First-principles data

Formula & Symmetry & Case & Theory & Remark & Result \\
\hline
4H-SiC & - & Pd atom occupying a C lattice site, polytype 4H, site C_h, q = +2, N$_{def}$ = 1E20 cm^-3, carrier scattering excluded & HSE06 (partly with r2SCAN force constants) + T-matrix and Boltzmann transport & the same calculation in r2SCAN missed its lab check on dopants that give free carriers; the defect's scattering is probably a little low; from a small supercell, whose images affect the defect strongly & mean phonon-defect scattering rate at 2 THz (force-constant perturbation only) 2.2 ns⁻¹; mean phonon-defect scattering rate at 3 THz (force-constant perturbation only) 560 ns⁻¹; mean phonon-defect scattering rate at 4 THz (force-constant perturbation only) 140 ns⁻¹; mean phonon-defect scattering rate at 6 THz (force-constant perturbation only) 25 ns⁻¹; mean phonon-defect scattering rate at 8 THz (force-constant perturbation only) 79 ns⁻¹; mean phonon-defect scattering rate at 12 THz (force-constant perturbation only) 99 ns⁻¹ \\
diamond cubic Si & #227 & substitutional Se atom, charge state +1, 1 unpaired electron, free-carrier scattering neglected, defect concentration 1 × 10²⁰ cm⁻³ & PBEsol (partly with r2SCAN force constants) + T-matrix and Boltzmann transport & the same calculation in r2SCAN missed its lab check on dopants that give free carriers; leaves out scattering by the defect's spin or reorientation; from a small supercell, whose images affect the defect strongly & mean phonon-defect scattering rate at 1 THz (force-constant perturbation only) 0.19 ns⁻¹; mean phonon-defect scattering rate at 1.5 THz (force-constant perturbation only) 1.1 ns⁻¹; mean phonon-defect scattering rate at 2 THz (force-constant perturbation only) 4.5 ns⁻¹; mean phonon-defect scattering rate at 3 THz (force-constant perturbation only) 91 ns⁻¹; mean phonon-defect scattering rate at 4 THz (force-constant perturbation only) 73 ns⁻¹; mean phonon-defect scattering rate at 6 THz (force-constant perturbation only) 55 ns⁻¹ \\
cubic diamond (C) & - & substitutional Ca atom, q = -2, defect density 1×10²⁰ cm⁻³, without phonon-carrier scattering & PBEsol (partly with r2SCAN force constants) + T-matrix and Boltzmann transport & the same calculation in r2SCAN missed its lab check on dopants that give free carriers; from a small supercell, whose images affect the defect strongly & mean phonon-defect scattering rate at 4 THz (force-constant perturbation only) 18 ns⁻¹; mean phonon-defect scattering rate at 6 THz (force-constant perturbation only) 1000 ns⁻¹; mean phonon-defect scattering rate at 8 THz (force-constant perturbation only) 68 ns⁻¹; mean phonon-defect scattering rate at 12 THz (force-constant perturbation only) 73 ns⁻¹; mean phonon-defect scattering rate at 16 THz (force-constant perturbation only) 160 ns⁻¹; mean phonon-defect scattering rate at 24 THz (force-constant perturbation only) 120 ns⁻¹ \\
wurtzite GaN & #186 & Mg atom occupying a Ga lattice site, q = -1, defect density 1×10²⁰ cm⁻³, without phonon-carrier scattering & PBEsol (partly with r2SCAN force constants) + T-matrix and Boltzmann transport & the same calculation in r2SCAN missed its lab check on dopants that give free carriers; the defect's scattering is probably a little low & mean phonon-defect scattering rate at 1 THz (force-constant perturbation only) 0.023 ns⁻¹; mean phonon-defect scattering rate at 1.5 THz (force-constant perturbation only) 0.11 ns⁻¹; mean phonon-defect scattering rate at 2 THz (force-constant perturbation only) 0.36 ns⁻¹; mean phonon-defect scattering rate at 3 THz (force-constant perturbation only) 2.3 ns⁻¹; mean phonon-defect scattering rate at 4 THz (force-constant perturbation only) 17 ns⁻¹; mean phonon-defect scattering rate at 6 THz (force-constant perturbation only) 14 ns⁻¹ \\
diamond-cubic Ge & #227 & substitutional Sb atom, q = +1, defect density 1×10²⁰ cm⁻³, without phonon-carrier scattering & HSE06 (partly with r2SCAN force constants) + T-matrix and Boltzmann transport & the same calculation in r2SCAN missed its lab check on dopants that give free carriers & mean phonon-defect scattering rate at 0.5 THz (force-constant perturbation only) 0.00093 ns⁻¹; mean phonon-defect scattering rate at 1 THz (force-constant perturbation only) 0.019 ns⁻¹; mean phonon-defect scattering rate at 1.5 THz (force-constant perturbation only) 0.18 ns⁻¹; mean phonon-defect scattering rate at 2 THz (force-constant perturbation only) 2.6 ns⁻¹; mean phonon-defect scattering rate at 3 THz (force-constant perturbation only) 4.4 ns⁻¹; mean phonon-defect scattering rate at 4 THz (force-constant perturbation only) 1.4 ns⁻¹ \\
c-BN & - & Na in an interstitial position, q = +1, defect density 1×10²⁰ cm⁻³, without phonon-carrier scattering & HSE06 (partly with r2SCAN force constants) + T-matrix and Boltzmann transport & the same calculation in r2SCAN missed its lab check on dopants that give free carriers; the defect's scattering is probably a little low & mean phonon-defect scattering rate at 3 THz (force-constant perturbation only) 0.51 ns⁻¹; mean phonon-defect scattering rate at 4 THz (force-constant perturbation only) 1.7 ns⁻¹; mean phonon-defect scattering rate at 6 THz (force-constant perturbation only) 10 ns⁻¹; mean phonon-defect scattering rate at 8 THz (force-constant perturbation only) 38 ns⁻¹; mean phonon-defect scattering rate at 12 THz (force-constant perturbation only) 170 ns⁻¹; mean phonon-defect scattering rate at 16 THz (force-constant perturbation only) 220 ns⁻¹ \\
2H-AlN & - & P atom occupying a N lattice site, charge state +1, 1 unpaired electron, free-carrier scattering neglected, defect concentration 1 × 10²⁰ cm⁻³ & PBEsol (partly with r2SCAN force constants) + T-matrix and Boltzmann transport & the same calculation in r2SCAN missed its lab check on dopants that give free carriers; the defect's scattering is probably a little low; leaves out scattering by the defect's spin or reorientation; sensitive to a small gap between the defect's levels & mean phonon-defect scattering rate at 2 THz (force-constant perturbation only) 8.6 ns⁻¹; mean phonon-defect scattering rate at 3 THz (force-constant perturbation only) 68 ns⁻¹; mean phonon-defect scattering rate at 4 THz (force-constant perturbation only) 220 ns⁻¹; mean phonon-defect scattering rate at 6 THz (force-constant perturbation only) 200 ns⁻¹; mean phonon-defect scattering rate at 8 THz (force-constant perturbation only) 160 ns⁻¹; mean phonon-defect scattering rate at 12 THz (force-constant perturbation only) 100 ns⁻¹ \\
monoclinic Ga$_{2}$O$_{3}$ & - & Se atom occupying an O lattice site, O_3c site (2 oct. Ga nearest neighbors), charge-neutral, defect conc. 1E20/cm³ & HSE06 (partly with r2SCAN force constants) + T-matrix and Boltzmann transport & the same calculation in r2SCAN missed its lab check; the longest shear waves are probably too slow & mean phonon-defect scattering rate at 1 THz (force-constant perturbation only) 0.19 ns⁻¹ \\
B3 AlSb & - & H atom occupying a Sb lattice site, charge state -2, off-site H (interstitial–vacancy-like), free-carrier scattering neglected, defect concentration 1×10²⁰ cm⁻³ & r2SCAN + T-matrix and Boltzmann transport & this method missed its lab check on dopants that give free carriers; the defect's scattering is probably a little low; rough, as an atom is too loosely held to be harmonic & mean phonon-defect scattering rate at 0.5 THz (force-constant perturbation only) 6.4 ns⁻¹; mean phonon-defect scattering rate at 1 THz (force-constant perturbation only) 340 ns⁻¹; mean phonon-defect scattering rate at 1.5 THz (force-constant perturbation only) 96 ns⁻¹; mean phonon-defect scattering rate at 2 THz (force-constant perturbation only) 88 ns⁻¹; mean phonon-defect scattering rate at 3 THz (force-constant perturbation only) 98 ns⁻¹ \\
rock salt MgO & - & C atom occupying an O lattice site, q = -2, defect density 1×10²⁰ cm⁻³, without phonon-carrier scattering & HSE06 (partly with r2SCAN force constants) + T-matrix and Boltzmann transport & the same calculation in r2SCAN missed its lab check on dopants that give free carriers; the defect's scattering is probably a little low & mean phonon-defect scattering rate at 2 THz (force-constant perturbation only) 0.16 ns⁻¹; mean phonon-defect scattering rate at 3 THz (force-constant perturbation only) 0.82 ns⁻¹; mean phonon-defect scattering rate at 4 THz (force-constant perturbation only) 4.1 ns⁻¹; mean phonon-defect scattering rate at 6 THz (force-constant perturbation only) 64 ns⁻¹; mean phonon-defect scattering rate at 8 THz (force-constant perturbation only) 170 ns⁻¹; mean phonon-defect scattering rate at 12 THz (force-constant perturbation only) 170 ns⁻¹ \\
bixbyite In$_{2}$O$_{3}$ & - & C atom occupying an O lattice site, charge state +4, off-site C (interstitial–vacancy-like), free-carrier scattering neglected, defect concentration 1×10²⁰ cm⁻³ & HSE06 (partly with r2SCAN force constants) + T-matrix and Boltzmann transport & the same calculation in r2SCAN missed its lab check on dopants that give free carriers; the defect's scattering is probably a little low; the change in the bonds probably reaches beyond the atoms calculated; rough, as an atom is too loosely held to be harmonic & mean phonon-defect scattering rate at 0.5 THz (force-constant perturbation only) 0.28 ns⁻¹; mean phonon-defect scattering rate at 1 THz (force-constant perturbation only) 4.7 ns⁻¹; mean phonon-defect scattering rate at 1.5 THz (force-constant perturbation only) 24 ns⁻¹; mean phonon-defect scattering rate at 2 THz (force-constant perturbation only) 88 ns⁻¹; mean phonon-defect scattering rate at 3 THz (force-constant perturbation only) 180 ns⁻¹; mean phonon-defect scattering rate at 4 THz (force-constant perturbation only) 160 ns⁻¹ \\
zinc blende AlAs & - & F atom occupying an As lattice site, q = 0, F displaced into an interstitial–vacancy-like geometry, n$_{def}$ = 1 × 10²⁰ cm⁻³ & HSE06 (partly with r2SCAN force constants) + T-matrix and Boltzmann transport & the same calculation in r2SCAN missed its lab check & mean phonon-defect scattering rate at 0.5 THz (force-constant perturbation only) 0.049 ns⁻¹; mean phonon-defect scattering rate at 1 THz (force-constant perturbation only) 1.1 ns⁻¹; mean phonon-defect scattering rate at 1.5 THz (force-constant perturbation only) 12 ns⁻¹; mean phonon-defect scattering rate at 2 THz (force-constant perturbation only) 120 ns⁻¹; mean phonon-defect scattering rate at 3 THz (force-constant perturbation only) 79 ns⁻¹; mean phonon-defect scattering rate at 4 THz (force-constant perturbation only) 91 ns⁻¹ \\
zinc blende GaP & #216 & vanadium atom occupying a Ga lattice site, charge q = 0, 2S = 2, n$_{def}$ = 1×10²⁰ cm⁻³ & PBEsol (partly with r2SCAN force constants) + T-matrix and Boltzmann transport & the same calculation in r2SCAN missed its lab check; leaves out scattering by the defect's spin or reorientation; from a small supercell, whose images affect the defect strongly & mean phonon-defect scattering rate at 0.5 THz (force-constant perturbation only) 0.011 ns⁻¹; mean phonon-defect scattering rate at 1 THz (force-constant perturbation only) 0.21 ns⁻¹; mean phonon-defect scattering rate at 1.5 THz (force-constant perturbation only) 1.4 ns⁻¹; mean phonon-defect scattering rate at 2 THz (force-constant perturbation only) 6.8 ns⁻¹; mean phonon-defect scattering rate at 3 THz (force-constant perturbation only) 27 ns⁻¹ \\
wurtzite ZnO & #186 & P atom occupying a Zn lattice site, q = +3, defect density 1×10²⁰ cm⁻³, without phonon-carrier scattering & PBEsol (partly with r2SCAN force constants) + T-matrix and Boltzmann transport & the same calculation in r2SCAN missed its lab check on dopants that give free carriers; the defect's scattering is probably a little low & mean phonon-defect scattering rate at 1.5 THz (force-constant perturbation only) 10 ns⁻¹; mean phonon-defect scattering rate at 2 THz (force-constant perturbation only) 160 ns⁻¹; mean phonon-defect scattering rate at 3 THz (force-constant perturbation only) 130 ns⁻¹; mean phonon-defect scattering rate at 4 THz (force-constant perturbation only) 120 ns⁻¹ \\
GaInZnO$_{4}$ & #160 & Fe atom occupying a Zn lattice site, modeled as ordered, net defect charge +1 e, 2S = 5, defects at 1 × 10²⁶ m⁻³, scattering by free carriers omitted & PBEsol (partly with r2SCAN force constants) + T-matrix and Boltzmann transport & the same calculation in r2SCAN missed its lab check on dopants that give free carriers; the defect's scattering is probably a little low; leaves out scattering by the defect's spin or reorientation; the real, disordered material conducts heat much less well & mean phonon-defect scattering rate at 0.5 THz (force-constant perturbation only) 0.0033 ns⁻¹; mean phonon-defect scattering rate at 1 THz (force-constant perturbation only) 0.049 ns⁻¹; mean phonon-defect scattering rate at 1.5 THz (force-constant perturbation only) 0.29 ns⁻¹; mean phonon-defect scattering rate at 2 THz (force-constant perturbation only) 1.7 ns⁻¹; mean phonon-defect scattering rate at 3 THz (force-constant perturbation only) 11 ns⁻¹; mean phonon-defect scattering rate at 4 THz (force-constant perturbation only) 14 ns⁻¹ \\
beta-Si3N4 & P63/m & Ge on Si's site, charge -2, Ge relaxed off the site, like an interstitial beside a vacancy, no free-carrier scattering, 1e20 defects/cm³ & r2SCAN + T-matrix and Boltzmann transport & this method missed its lab check on dopants that give free carriers; the defect's scattering is probably a little low; this method makes the pure crystal's conductivity far too high & mean phonon-defect scattering rate at 2 THz (force-constant perturbation only) 0.73 ns⁻¹; mean phonon-defect scattering rate at 3 THz (force-constant perturbation only) 10 ns⁻¹; mean phonon-defect scattering rate at 4 THz (force-constant perturbation only) 13 ns⁻¹; mean phonon-defect scattering rate at 6 THz (force-constant perturbation only) 180 ns⁻¹; mean phonon-defect scattering rate at 8 THz (force-constant perturbation only) 160 ns⁻¹; mean phonon-defect scattering rate at 12 THz (force-constant perturbation only) 150 ns⁻¹ \\
monoclinic HfO$_{2}$ & - & Y atom occupying a Hf lattice site, q = -1, defect density 1×10²⁰ cm⁻³, without phonon-carrier scattering & HSE06 (partly with r2SCAN force constants) + T-matrix and Boltzmann transport & the same calculation in r2SCAN missed its lab check on dopants that give free carriers; the defect's scattering is probably a little low; the host's anharmonic force constants fit less well than usual & mean phonon-defect scattering rate at 1.5 THz (force-constant perturbation only) 0.53 ns⁻¹; mean phonon-defect scattering rate at 2 THz (force-constant perturbation only) 1.7 ns⁻¹; mean phonon-defect scattering rate at 3 THz (force-constant perturbation only) 8.7 ns⁻¹; mean phonon-defect scattering rate at 4 THz (force-constant perturbation only) 20 ns⁻¹; mean phonon-defect scattering rate at 6 THz (force-constant perturbation only) 27 ns⁻¹; mean phonon-defect scattering rate at 8 THz (force-constant perturbation only) 56 ns⁻¹ \\
cubic AlP & - & Cu in an interstitial position, q = +1, defect density 1×10²⁰ cm⁻³, without phonon-carrier scattering & PBEsol (partly with r2SCAN force constants) + T-matrix and Boltzmann transport & the same calculation in r2SCAN missed its lab check on dopants that give free carriers; the defect's scattering is probably a little low & mean phonon-defect scattering rate at 1 THz (force-constant perturbation only) 0.0068 ns⁻¹; mean phonon-defect scattering rate at 1.5 THz (force-constant perturbation only) 0.057 ns⁻¹; mean phonon-defect scattering rate at 2 THz (force-constant perturbation only) 0.34 ns⁻¹; mean phonon-defect scattering rate at 3 THz (force-constant perturbation only) 18 ns⁻¹; mean phonon-defect scattering rate at 4 THz (force-constant perturbation only) 35 ns⁻¹; mean phonon-defect scattering rate at 6 THz (force-constant perturbation only) 57 ns⁻¹ \\
cubic BAs & #216 & Fe atom occupying a B lattice site, charge 0, 1 unpaired e⁻, defect conc. 1E20/cm³ & PBEsol (partly with r2SCAN force constants) + T-matrix and Boltzmann transport & the same calculation in r2SCAN missed its lab check; leaves out scattering by the defect's spin or reorientation; rough, as its spin state depends on the k-points & mean phonon-defect scattering rate at 1.5 THz (force-constant perturbation only) 110 ns⁻¹; mean phonon-defect scattering rate at 2 THz (force-constant perturbation only) 550 ns⁻¹; mean phonon-defect scattering rate at 3 THz (force-constant perturbation only) 67 ns⁻¹; mean phonon-defect scattering rate at 4 THz (force-constant perturbation only) 98 ns⁻¹; mean phonon-defect scattering rate at 6 THz (force-constant perturbation only) 67 ns⁻¹; mean phonon-defect scattering rate at 8 THz (force-constant perturbation only) 50 ns⁻¹ \\
zinc blende GaSb & - & Al atom occupying a Ga lattice site, uncharged defects, concentration 1×10^20 cm^-3 & r2SCAN + T-matrix and Boltzmann transport & this method missed its lab check & mean phonon-defect scattering rate at 0.5 THz (force-constant perturbation only) 0.00053 ns⁻¹; mean phonon-defect scattering rate at 1 THz (force-constant perturbation only) 0.017 ns⁻¹; mean phonon-defect scattering rate at 1.5 THz (force-constant perturbation only) 0.46 ns⁻¹; mean phonon-defect scattering rate at 2 THz (force-constant perturbation only) 1.4 ns⁻¹; mean phonon-defect scattering rate at 3 THz (force-constant perturbation only) 0.082 ns⁻¹ \\
α-Al2O3 & R-3c & Fe on Al's site, charge +2, 3 unpaired electrons, no free-carrier scattering, 1e20 defects/cm³ & HSE06 (partly with r2SCAN force constants) + T-matrix and Boltzmann transport & the same calculation in r2SCAN missed its lab check on dopants that give free carriers; the defect's scattering is probably a little low; leaves out scattering by the defect's spin or reorientation & mean phonon-defect scattering rate at 2 THz (force-constant perturbation only) 0.35 ns⁻¹; mean phonon-defect scattering rate at 3 THz (force-constant perturbation only) 1.9 ns⁻¹; mean phonon-defect scattering rate at 4 THz (force-constant perturbation only) 6.4 ns⁻¹; mean phonon-defect scattering rate at 6 THz (force-constant perturbation only) 54 ns⁻¹; mean phonon-defect scattering rate at 8 THz (force-constant perturbation only) 91 ns⁻¹; mean phonon-defect scattering rate at 12 THz (force-constant perturbation only) 130 ns⁻¹ \\
zinc blende InP & #216 & Sn atom occupying a P lattice site, q = -1, defect density 1×10²⁰ cm⁻³, without phonon-carrier scattering & r2SCAN + T-matrix and Boltzmann transport & this method missed its lab check on dopants that give free carriers; the defect's scattering is probably a little low & mean phonon-defect scattering rate at 0.5 THz (force-constant perturbation only) 0.022 ns⁻¹; mean phonon-defect scattering rate at 1 THz (force-constant perturbation only) 0.57 ns⁻¹; mean phonon-defect scattering rate at 1.5 THz (force-constant perturbation only) 15 ns⁻¹; mean phonon-defect scattering rate at 2 THz (force-constant perturbation only) 63 ns⁻¹; mean phonon-defect scattering rate at 3 THz (force-constant perturbation only) 39 ns⁻¹ \\
tetragonal rutile SnO$_{2}$ & - & F atom occupying an O lattice site, q = +1, defect density 1×10²⁰ cm⁻³, without phonon-carrier scattering & r2SCAN + T-matrix and Boltzmann transport & this method missed its lab check on dopants that give free carriers; the defect's scattering is probably a little low & mean phonon-defect scattering rate at 1.5 THz (force-constant perturbation only) 0.20 ns⁻¹; mean phonon-defect scattering rate at 2 THz (force-constant perturbation only) 0.82 ns⁻¹; mean phonon-defect scattering rate at 3 THz (force-constant perturbation only) 9.6 ns⁻¹; mean phonon-defect scattering rate at 4 THz (force-constant perturbation only) 14 ns⁻¹; mean phonon-defect scattering rate at 6 THz (force-constant perturbation only) 23 ns⁻¹; mean phonon-defect scattering rate at 8 THz (force-constant perturbation only) 40 ns⁻¹ \\
zinc-blende GeSi & F-43m & Se on Ge's site, ordered model, charge +1, 1 unpaired electron, no free-carrier scattering, 1e20 defects/cm³ & PBEsol (partly with r2SCAN force constants) + T-matrix and Boltzmann transport & the same calculation in r2SCAN missed its lab check on dopants that give free carriers; leaves out scattering by the defect's spin or reorientation; from a small supercell, whose images affect the defect strongly; the real, disordered material conducts heat much less well & mean phonon-defect scattering rate at 0.5 THz (force-constant perturbation only) 0.054 ns⁻¹; mean phonon-defect scattering rate at 1 THz (force-constant perturbation only) 1.0 ns⁻¹; mean phonon-defect scattering rate at 1.5 THz (force-constant perturbation only) 7.2 ns⁻¹; mean phonon-defect scattering rate at 2 THz (force-constant perturbation only) 51 ns⁻¹; mean phonon-defect scattering rate at 3 THz (force-constant perturbation only) 40 ns⁻¹; mean phonon-defect scattering rate at 4 THz (force-constant perturbation only) 30 ns⁻¹ \\
zinc blende GaAs & #216 & N in an interstitial position, q = -1, defect density 1×10²⁰ cm⁻³, without phonon-carrier scattering & HSE06 (partly with r2SCAN force constants) + T-matrix and Boltzmann transport & the same calculation in r2SCAN missed its lab check on dopants that give free carriers; the defect's scattering is probably a little low; from a small supercell, whose images affect the defect strongly; rough, as an atom is too loosely held to be harmonic & mean phonon-defect scattering rate at 0.5 THz (force-constant perturbation only) 0.20 ns⁻¹; mean phonon-defect scattering rate at 1 THz (force-constant perturbation only) 7.4 ns⁻¹; mean phonon-defect scattering rate at 1.5 THz (force-constant perturbation only) 110 ns⁻¹; mean phonon-defect scattering rate at 2 THz (force-constant perturbation only) 70 ns⁻¹; mean phonon-defect scattering rate at 3 THz (force-constant perturbation only) 51 ns⁻¹; mean phonon-defect scattering rate at 4 THz (force-constant perturbation only) 9.7 ns⁻¹ \\
rutile GeO$_{2}$ & - & N atom occupying an O lattice site, charge 0, 1 unpaired e⁻, defect conc. 1E20/cm³ & PBEsol (partly with r2SCAN force constants) + T-matrix and Boltzmann transport & the same calculation in r2SCAN missed its lab check; leaves out scattering by the defect's spin or reorientation & mean phonon-defect scattering rate at 1.5 THz (force-constant perturbation only) 0.055 ns⁻¹; mean phonon-defect scattering rate at 2 THz (force-constant perturbation only) 0.18 ns⁻¹; mean phonon-defect scattering rate at 3 THz (force-constant perturbation only) 1.1 ns⁻¹; mean phonon-defect scattering rate at 4 THz (force-constant perturbation only) 6.5 ns⁻¹; mean phonon-defect scattering rate at 6 THz (force-constant perturbation only) 12 ns⁻¹; mean phonon-defect scattering rate at 8 THz (force-constant perturbation only) 8.8 ns⁻¹ \\